Simulation summary

Calculations on a shorted capacitor of polar (Pca21) ZrO2 (001) between Mo(110) electrodes (10 cation planes thick, bcc Mo strained to fit the film, abrupt single-domain model, polarization counted from cubic fluorite, at the interface that the polarization points toward) with r2SCAN+rVV10 (remark: not checked against measurements; the film reconstructed here) yield an areal density of contacts from the film's O to the electrode's Mo of 11.3 per nm², a shortest length of contacts from the film's O to the electrode's Mo of 2.08 Å, a mean length of contacts from the film's O to the electrode's Mo of 2.16 Å, an areal density of contacts from the film's Zr to the electrode's Mo of 27.5 per nm², a shortest length of contacts from the film's Zr to the electrode's Mo of 2.79 Å and a mean length of contacts from the film's Zr to the electrode's Mo of 3.23 Å. With transition-state theory with Eckart tunneling on CCSD(T)//ωB97X-D3(BJ), we obtain for the gas-phase abstraction pathway from TaCl5 + GeH3 to TaCl4 + GeH3Cl (remark: not checked against measurements; overstated, as the saddle lies below the reactants; strong spin-orbit coupling is left out; its basis overbinds saddles with such heavy atoms, so the barrier is probably too low) a log10 of the rate constant in cm³ molecule⁻¹ s⁻¹ (100 °C, high-pressure limit) of -10.7, a log10 of the rate constant in cm³ molecule⁻¹ s⁻¹ (200 °C, high-pressure limit) of -11.4, a log10 of the rate constant in cm³ molecule⁻¹ s⁻¹ (300 °C, high-pressure limit) of -11.7 and a log10 of the rate constant in cm³ molecule⁻¹ s⁻¹ (400 °C, high-pressure limit) of -12.0. With r2SCAN, we obtain for wurtzite CdS (P6₃mc) in which 2.78% of the Cd sites hold In, a dopant density of 5.5×10²⁰ cm⁻³ (periodic impurities in the neutral charge state, lattice vectors from r2SCAN+rVV10 before doping) (remark: not checked against measurements) a change from spin-orbit coupling in the Fermi level's depth in the band (undoped host with as many electrons in rigid bands) of 0.000 eV. Calculations on the aqueous cleavage of the Si-B bond of SiH2(OH)-BH3⁻ (a cluster model of boron-doped silicon) by OH⁻ with N(CH3)4⁺ (3 extra explicit H2O, [preassociated etchant] = 1 M, direct route, no adduct) with ωB97M-V/C-PCM//B3LYP-D4 (remark: this method missed its lab check; the change with temperature is unreliable) yield a log10 of the Eyring rate per bond in s⁻¹ (80 °C, 1 mol/L of preassociated etchant) of -10.3. With r2SCAN, we obtain for an H atom (of a hydroxyl; nearest O at 0.969 and 2.10 Å; its O has Zn at 2.07 Å (which has 5 O), Zn at 2.07 Å (5 O), Zn at 2.11 Å (4 O)) at interstitial H (charge -1; as a hydroxyl; nearest metals Zn at 2.4 Å, Zn at 2.5 Å, Zn at 2.6 Å, Zn at 2.6 Å and Zn at 2.8 Å) in non-crystalline Ga-Zn oxide of metal composition Ga:Zn = 1:5 (remark: such values missed their lab check, which had only other elements; a learned potential made the glass; it may ionize in a larger cell; metals trap two of the electrons, and in HSE06 such forms are almost never as stable as charge +1; includes a lasting rearrangement of the glass) a quadrupole coupling C_Q of ²H of 0.287 MHz and a field-gradient asymmetry η of 0.05. With r2SCAN+rVV10, we obtain for AlN (wurtzite), Mg content 8.33% and Zr content 8.33% of cation sites (film orientation (0001), biaxial strain -1%, one Al40Mg4Zr4N48 SQS, switching path: uniform, via layered hexagonal) a volume per cation site (at the transition state) of 19.47 Å³, a c/a ratio (at the transition state) of 1.449 and a computed band gap (at the transition state) of 2.02 eV. With ωB97M-V/C-PCM//B3LYP-D4, we obtain for the aqueous cleavage of the Si-C bond of SiF3-CH2Cl (a cluster model of a low-k film, as made or after a plasma) by HF (3 further explicit waters, etchant at 1 mol/L, associative path) (remark: this method missed its lab check; the change with temperature is unreliable) a log10 of the Eyring rate per bond in s⁻¹ (80 °C, 1 mol/L of etchant) of -9.1. With r2SCAN, we obtain for a Ga atom (bonded to 5 O; 3.97 Å from the defect) at interstitial H (charge -1; as a hydroxyl; nearest metals Zn at 2.4 Å, Ga at 2.5 Å, In at 2.6 Å, Zn at 2.7 Å and Zn at 2.7 Å) in amorphous mixed oxide of indium, gallium and zinc in the atomic proportions 1:4:1 (remark: not checked against measurements; a learned potential made the glass; it may ionize in a larger cell; metals trap two of the electrons, and in HSE06 such forms are almost never as stable as charge +1; without the cell's charged background, about 0.2 eV higher per unit of positive charge; with the core hole its sign may differ) an initial-state Ga 1s binding-energy shift (relative to its element's mean in the defect-free film) of -0.05 eV and an initial-state Ga 1s binding-energy shift (relative to the same atom without the defect) of -0.13 eV. Calculations on tin incorporated on the lead sublattice in orthorhombic lead(II) zirconate (at the 4g position with 4 O nearest neighbors at 2.50 Å on average) with r2SCAN with HSE06 band edges (remark: a charge may not be stable; the host's gap is unsure) yield a transition level above valence band (0/-4) of 3.64 eV and a transition level below conduction band (0/-4) of 0.22 eV. Calculations on oxygen in an interstitial position in tantalum diboride (TaB2) (space group P6/mmm) (in equilibrium with H2O and H2 at 1 bar each, compound phases excluded) with RPBE on rescaled r2SCAN geometries (remark: not checked against measurements; the real crystal is probably full of vacancies, unlike this ideal one) yield a log10 of the solubility in O atoms per host atom (100 °C) of -57.7, a log10 of the solubility in O atoms per host atom (400 °C) of -33.0 and a log10 of the solubility in O atoms per host atom (800 °C) of -21.4. With HISS, we obtain for silicon on the carbon site complexed with aluminum incorporated on the silicon sublattice in 4H-carborundum (space group P63mc) (on the quasi-cubic site of C and the quasi-cubic site of Si, net spin 0 μB at charge +1 and 1 μB at charge 0) (remark: this method missed its lab check) a transition level above valence band (+1/0) of 0.87 eV and a transition level below conduction band (+1/0) of 2.81 eV. Calculations on polar o-Hf0.25Zr0.75O2 with 12.5% of the cations replaced by Ga and 3.12% of the O sites left vacant as compensation (zero pressure, one Zr21Hf7Ga4O62 SQS) with r2SCAN+rVV10 (remark: the polar phase is strongly distorted) yield a density of 6.870 g/cm³ and an effective polar phonon frequency of 270 cm-1. Calculations on an O atom (bonded to 2 In, 1 Ga and 1 Zn; 3.32 Å from the defect) at an O vacancy (charge +2; the missing O was bonded to 1 In, 2 Ga and 1 Zn; nearest metals In at 2.0 Å, Ga at 2.0 Å, Zn at 2.2 Å, Ga at 2.4 Å and Ga at 3.4 Å) in amorphous In-Ga-Zn oxide (In:Ga:Zn = 2:3:1) with r2SCAN (remark: such values missed their lab check; a learned potential made the glass; includes a lasting rearrangement of the glass; the sign means little, as η is near 1) yield a quadrupole coupling C_Q of ¹⁷O of -2.07 MHz and a field-gradient asymmetry η of 0.94. With LDA, we obtain for a bilayer of GaSe-type GaInS2 (S-In-Ga-S from the bottom) on SnS2 in AbC BccB stacking (stacking sequence read from the bottom up, capital letters denote anions, lattice-matched by strain) (remark: not checked against measurements) a valence band maximum relative to the vacuum above of -6.172 eV and a conduction band minimum relative to the vacuum above of -5.054 eV. With r2SCAN, we obtain for an O atom (bonded to 2 In and 2 Zn; 3.25 Å from the defect) at an O vacancy (charge +2; the missing O was bonded to 1 In and 2 Zn; nearest metals Zn at 2.0 Å, In at 2.1 Å, Zn at 2.4 Å, Zn at 3.4 Å and Zn at 3.4 Å) in non-crystalline In-Zn oxide of metal composition In:Zn = 1:1 (remark: such values missed their lab check; a learned potential made the glass; includes a lasting rearrangement of the glass) a quadrupole coupling C_Q of ¹⁷O of 0.76 MHz and a field-gradient asymmetry η of 0.76. With RPBE//r2SCAN+rVV10, we obtain for the removal of one surface atom as SrF2(g) on F-substituted TiO2-terminated tetragonal SrTiO3(001), initially bare, with 5.0 O per nm² each swapped for 2 F (surface unit cell of 1.21 nm²) (remark: not checked against measurements; a rebuilt layer, which a real surface needn't reach; an upper bound; the slab may be too thin) a removal energy (at the easiest site found, with any ligands taken from the surface) of 3.97 eV.